The etch step (*O)SiF(CH3)2 + HF(g) + NH3(g) → *OH + NH3(g) + SiF2(CH3)2(g) (HF breaking the last Si-O back bond, with NH3 as the proton's relay) on (101)-oriented α-cristobalite SiO2 with 4.9 single surface silanol groups per square nanometer (simulation cell of 1.63 nm²) was studied in HSE06-D3(BJ)//r2SCAN+rVV10 (remark: not checked against measurements; a proton is already shared or passed in the adsorbed state), where its total adsorption energy of the two co-adsorbed reactants (negative for exothermic adsorption) equals -1.74 eV. A defect pair of F substituting for O and Sc substituting for Zr (F_O–Sc_Zr) in monoclinic zirconium(IV) oxide (charge +1, spin 1/2, on the O site with 3 Zr at a mean 2.09 Å, about C1 symmetry, nucleus: Zr with 7 O at 2.04 to 2.26 Å, 2.26 Å from the atom with the most spin) was studied in HSE (remark: the isotropic part lacks core polarization), where its ⁹¹Zr anisotropic hyperfine coupling constant b (A∥ = a + 2b) equals 0.50 MHz. An O atom (bonded to 3 In and 1 Ga; 3.47 Å from the defect) at an O vacancy holding two H (charge +2; as one H on metal and a hydroxyl; the missing O was bonded to 4 In; nearest metals In at 2.2 Å, In at 2.2 Å, In at 2.2 Å, In at 2.7 Å and In at 3.8 Å) in amorphous In-Ga mixed oxide with a molar In-to-Ga ratio of 3:1 was studied in LAK on r2SCAN geometries (remark: such values missed their lab check; a learned potential made the glass), where its ¹⁷O QCC (C_Q) equals -1.65 MHz. Within GGA-PBEsol, antipolar orthorhombic (Pbca) Hf0.5Zr0.5O2 doped with 3.12 cat.% Be, charge-compensated by oxygen vacancies on 1.56% of the O sites (coherent with the (001) plane of the polar phase at -2% biaxial strain, in its own most stable orientation, one SQS supercell (Zr16Hf15BeO63)) (remark: not checked against measurements) is found to have a smallest pseudocubic lattice constant of 4.932 Å, an intermediate edge length of the pseudocubic cell of 5.132 Å and a longest edge of the pseudocubic cell of 5.246 Å. Within PBEsol on HSE06 geometries, a defect pair of Fe substituting for Ga and Zr substituting for Ga (Fe_Ga–Zr_Ga) in β-gallium sesquioxide [C2/m, monoclinic] (charge +1, spin 5/2, on the Ga site with 6 O at a mean 2.00 Å and the Ga site with 6 O at a mean 2.00 Å, about C1 symmetry, nucleus: Zr with 6 O at 2.01 to 2.17 Å, part of the defect, 3.13 Å from the atom with the most spin) (remark: hardly checked against measurements for such a metal; the isotropic part is numerically unsure by about 3 MHz; the isotropic part lacks core polarization) is found to have an isotropic component of the ⁹¹Zr hyperfine tensor of -2.19 MHz. La-doped polar orthorhombic HfO2 (Pca2₁) with La on 12.5% of cation sites and charge-compensating vacancies on 3.12% of O sites ((001) layer biaxially strained by +2%, one Hf28La4O62 quasirandom cell, no configurational averaging) was studied in GGA-PBEsol (remark: not checked against measurements; the polar phase is strongly distorted), where its lattice constant a equals 5.366 Å, its b-axis lattice constant equals 5.193 Å and its unit-cell parameter c equals 5.078 Å. A defect pair of Be substituting for Al and a N vacancy (Be_Al–V_N) in wurtzite aluminium nitride (μ_tot(q = +2) = 0 μB, μ_tot(q = +1) = 1 μB) was studied in r2SCAN + one-dimensional multiphonon theory with HSE06 coupling (remark: such values missed their lab check badly, and real capture can be far faster), where its direct multiphonon hole capture cross-section at 300 K, charge state +1 equals 5.3e-20 cm². Within GGA-PBEsol, cleavage through a sheet of Au on Co sites in the (0001) plane of hexagonal cobalt metal (Co) [P63/mmc, hexagonal] (gold sheet concentration 4.78/nm², equivalent to 1 in every 4 primitive planar cells, neutral supercell, split at an interlayer distance of 1.98 Å and then relaxed, Au on the exposed face) is found to have a work function (of the face with Au) of 5.33 eV. Within r2SCAN+rVV10, ferroelectric orthorhombic (Pca2_1) Hf0.5Zr0.5O2(111) sandwiched between short-circuited Rh(111) electrodes (6 cation planes thick, ordered alloy, fcc Rh strained to fit the film, abrupt single-domain model, polarization counted from cubic fluorite, with 1 O removed for each outermost cation at its top interface, polarized away from the top interface) (remark: not checked against measurements) is found to have an out-of-plane polarisation at the film centre normalised to the bulk value of 116 %. A defect pair of Al substituting for Zr and C substituting for O (Al_Zr–C_O) in ordered Hf0.5Zr0.5O2 [Pc, monoclinic] (polar orthorhombic phase, Hf and Zr in alternate (001) planes, charge 0, spin 1/2, on the O site with 1 Hf and 2 Zr at a mean 2.11 Å, about C1 symmetry, nucleus: Zr with 7 O at 2.11 to 2.29 Å, 3.09 Å from the atom with the most spin) was studied in r2SCAN on HSE06 geometries (remark: the isotropic part is numerically unsure by about 3 MHz; the isotropic part lacks core polarization; in a test radical the isotropic part was over 25% off the all-electron value), where its isotropic component of the ⁹¹Zr hyperfine tensor equals -10.4 MHz. Within PBE0-D3(BJ)/SMD//B3LYP-D4, the aqueous cleavage of the Si-H bond of Si(CH3)3-H (a cluster model of hydrogen-rich SiC or SiCO) by F⁻ (3 further explicit waters, etchant at 1 mol/L, associative path) (remark: this method missed its lab check) is found to have an overall free-energy barrier ΔG‡ (25 °C, largest climb from the reactants or any earlier minimum) of 109.3 kJ mol⁻¹ and a log10(k_Eyring/s⁻¹) per bond at 25 °C with 1 mol/L etchant of -6.4. InSb (F-43m) with Te replacing 3.12% of the Sb atoms (4.5×10²⁰ cm⁻³) (periodic doping, neutral charge state, lattice vectors held at pristine r2SCAN+rVV10 values, SOC off) was studied in TASK on r2SCAN geometries (remark: not checked against measurements), where its shift of the valence band maximum on doping, referenced to the host atomic cores equals -0.066 eV, its Bloch character retained by the valence band edge equals 99 %, its Te share of the VB edge equals 1.5 %, its dopant-induced CB edge shift (host-core reference) equals -0.070 eV, its unfolded weight at the conduction band edge Ec equals 99 % and its CBM weight on Te equals 1.3 %. the gas-phase reaction MoOCl4 + Si(CH3)(OSiH3)3 → Mo(OSi(OSiH3)3)(CH3)Cl4 (second reactant: a molecular model of a methyl; surface modeled: a low-k organosilicate) was studied in ωB97M-V//ωB97X-D3(BJ) (remark: not checked against measurements; the new group bends back onto the metal, which a surface may not allow), where its enthalpy change of the reaction at 298 K equals 10.3 kJ mol⁻¹, its ΔrG(100 °C, 1 bar) equals 84.3 kJ mol⁻¹, its ΔrG(200 °C, 1 bar) equals 104.9 kJ mol⁻¹, its ΔrG(300 °C, 1 bar) equals 125.3 kJ mol⁻¹ and its ΔrG(400 °C, 1 bar) equals 145.7 kJ mol⁻¹. Within r2SCAN+rVV10, a single aluminum adatom supported on monolayer HfS2 in the 1T phase (unreacted adsorbed state) (remark: this method missed its lab check) is found to have an adsorption energy relative to the isolated gas-phase atom (positive = exothermic) of 2.38 eV. the reaction Hf(N(CH3)2)3Cp(g) + 1/2 Si2H6(g) → HfSi(s) + 4 C2H4(g) + 3 HCN(g) + 7/2 H2(g) was studied in optB88-vdW//rev-vdW-DF2 (remark: this method missed its lab check, putting depositions too far uphill), where its reaction energy (electronic) equals 8.08 eV, its reaction Gibbs energy at 200 °C with all gaseous species at partial pressures of 1 bar equals 0.93 eV, its reaction Gibbs energy at 300 °C with all gaseous species at partial pressures of 1 bar equals -0.36 eV and its reaction Gibbs energy at 400 °C with all gaseous species at partial pressures of 1 bar equals -1.64 eV. An O atom (bonded to 4 Zn; 3.74 Å from the defect) at an O vacancy holding one H (charge +1; as H on metal; the missing O was bonded to 1 Ga and 2 Zn; nearest metals Ga at 1.8 Å, Zn at 2.1 Å, Zn at 2.8 Å, Zn at 3.2 Å and Zn at 3.3 Å) in In-Ga-Zn oxide (amorphous, 1:1:4 metal atomic ratio) was studied in LAK on r2SCAN geometries (remark: such values missed their lab check; a learned potential made the glass), where its ¹⁷O QCC (C_Q) equals 3.00 MHz. An N atom (bonded to 1 Si at 1.77 Å and 3 Ga at 1.94 to 2.00 Å; bonded to the added Si; 1.5 Å into the GaN from the interface at the Ga face (0001) of GaN) at a Ga dangling bond (backed by three N) with Si in place of the Ga (charge +1; spin moment 1 μB; 0.8 Å into the GaN from the interface at the Ga face (0001) of GaN) in a stack of SiO2 on the polar faces of GaN was studied in HSE (remark: one small model of the interface), where its net charge on N from ground-state IAO population analysis equals -0.92 e. Ag substituting for Sn (Ag_Sn) in tetragonal rutile tin(IV) oxide (charge -1, spin 1, about D2h symmetry, nucleus: Sn with 6 O at 2.02 to 2.08 Å, 3.71 Å from the atom with the most spin, mean of 4 alike) was studied in HSE (remark: the isotropic part lacks core polarization), where its ¹¹⁹Sn isotropic hyperfine parameter equals 19.1 MHz and its anisotropic part (A∥ − a)/2 of the ¹¹⁹Sn hyperfine interaction equals -2.30 MHz. Within rev-vdW-DF2//r2SCAN+rVV10, the reaction S(g) → S(surface) on S-covered Ru(10-10) at a coverage of 17.4 S atoms/nm², starting from the clean surface (surface area of 0.92 nm² per cell) (remark: r2SCAN+rVV10 missed its lab check; a rebuilt layer, which a real surface needn't reach; r2SCAN+rVV10's magnetism here may be an artefact) is found to have a mean energy change of the reaction on going from zero to this coverage of -4.45 eV. Within RPBE//rev-vdW-DF2, the surface reaction cyclo[CHCHCHCHCHCHCHCH]* -> cyclo[CCHCHCHCHCHCHCH]* + H* on the (001) face of η2-CuAl, Al/Cu-terminated, in the b < c < a setting (remark: not checked against measurements) is found to have a ΔE of reaction with adsorbates at infinite separation of 0.70 eV. bond scission in SiI2OCH3* to give CH3O* and SiI2* on ZrSi2(021) with Si termination (axis convention c < a < b) was studied in r2SCAN+rVV10//rev-vdW-DF2 (remark: not checked against measurements), where its ΔE of reaction with adsorbates at infinite separation equals -0.31 eV. Within PBE0-D4//rev-vdW-DF2, solid Os(C7H10)(C6H6) (C7H10 has SMILES CC1=CCCC=C1) (P212121 molecular solid, Z(prim) = 4, packing assumed isostructural with the Ru analogue (hypothetical)) (remark: the same calculation in rev-vdW-DF2 missed its lab check on differences between like compounds) is found to have a molar sublimation enthalpy Δ_subH_m(298 K) of 87.4 kJ mol⁻¹. A defect pair of Si on the Hf site and an O vacancy (Si_Hf–V_O) in zircon-type hafnium(IV) silicate (charge -1, spin 1/2, about C1 symmetry, nucleus: O with 2 Si at 1.67 to 1.76 Å and 1 Hf at 2.23 Å, 1.76 Å from the atom with the most spin) was studied in r2SCAN on HSE06 geometries, where its ¹⁷O NQCC equals 4.19 MHz and its integrated spin magnetization in the atom's Voronoi volume equals 0.024 electrons. Within r2SCAN ΔSCF on r2SCAN+rVV10 geometries, a Br atom (bonded to H, and to Si of the surface) of intact adsorbed HBr on bare β-Si3N4(10-10) (coverage 0.76 per nm²) (remark: not checked against measurements; at best metastable, as a reacted form is lower; less sure, as electrons probably drifted into a level that the hole pulls down) is found to have a Br 3d5/2 binding energy shift relative to Br bonded to H in gas-phase HBr of 0.62 eV and a final-state effect on the Br 3d5/2 core-electron binding energy shift from Br bonded to H in gaseous HBr of -1.99 eV. Within r2SCAN+rVV10, wurtzite Al0.67Sc0.33N with Zn on 4.17% of the cation sites and Si on 4.17% of the cation sites (stress-free, one quasi-random Al28Sc16Si2Zn2N48 cell, uniform polarization reversal through the layered hexagonal structure) is found to have a mean anion displacement relative to the cations of 1.071 Å and a path-averaged Z* per anion of -3.02 e. An In atom (bonded to 5 O and 1 H; to 6 O without the defect; 1.93 Å from the defect) at interstitial H (charge -1; as H on metal; nearest metals In at 1.8 Å, In at 1.9 Å, Zn at 2.8 Å, Ga at 2.9 Å and Zn at 3.2 Å) in In-Ga-Zn oxide (amorphous, 5:1:3 metal atomic ratio) was studied in r²SCAN (remark: such values missed their lab check, which had only other elements; a learned potential made the glass; usually not the lowest form at this charge), where its ¹¹⁵In NMR quadrupolar coupling parameter C_Q equals 171 MHz and its EFG tensor asymmetry equals 0.43. Within PBEsol on rescaled r2SCAN geometries, a free-standing 1.12 nm thick (101) film of tetragonal copper dialuminide (CuAl2) [I4/mcm, tetragonal] (18-atomic-layer slab, Al-terminated on both sides, unrelaxed spacing of 0.34 Å to the subsurface Cu layer, ordered O adlayer of 4.3 atoms/nm² on the top surface) (remark: not checked against measurements; for the clean film: partly reconstructed from the ideal cut) is found to have an adsorption energy per O atom relative to ½ O2 (negative = bound, no ZPE) of -3.61 eV. Sn at an interstitial site (Sn_i) in tetragonal Ta4N5 [I4/m, tetragonal] was studied in optB86b-vdW on r2SCAN geometries (remark: not checked against measurements), where its solution energy of Sn relative to bulk Sn equals 5.34 eV. Within ωB97M-V/SMD//B3LYP-D4, TS2 of Ge–Si bond oxidation by H2SO5(aq), GeH(OH)2–SiH3 model cluster of SiGe (3 further explicit waters, etchant at 1 mol/L, its parts already together, multistep oxidation; at this point: Ge-Si breaks and H transfer) is found to have a Wiberg bond order between the central Ge and the leaving Si of 0.78, an IAO-derived charge of the germanium center of 0.87 e and a leaving-silicon IAO charge of 0.69 e. Within HSE, O vacancy near the amorphous La2O3/amorphous HfO2 interface (layer: amorphous La2O3, distance from interface 2: 1.5 Å, bonded atoms: 1 Hf + 2 La) (remark: one site in one model; this method missed its lab check) is found to have an isotropic part of the 177Hf hyperfine tensor at the atom with the largest spin, charge state +1 of 254.2 MHz. Within HSE, a defect pair of Mg substituting for Al and Mg substituting for Al (Mg_Al–Mg_Al) in theta-aluminum(III) oxide (charge +1, spin 3/2, on the Al site with 4 O at a mean 1.77 Å and the Al site with 6 O at a mean 1.93 Å, about C1 symmetry, nucleus: O with 3 Al at 1.79 to 1.97 Å, 4.74 Å from the atom with the most spin) is found to have a local p-channel spin population (PAW-sphere projection) of 0.255 electrons. Ni at an interstitial site (Ni_i) in 4H-carborundum [P63mc, hexagonal] (4H, q = +1, 1 unpaired spin(s)) was studied in HSE (remark: rough, as its electronic state depends on the k-points), where its Ni self-force constant along the softest principal axis equals 12.7 eV/Å², its Ni self-force constant in the principal direction of intermediate stiffness equals 14.5 eV/Å² and its maximum principal value of the onsite force-constant tensor Φii of the nickel atom equals 21.1 eV/Å².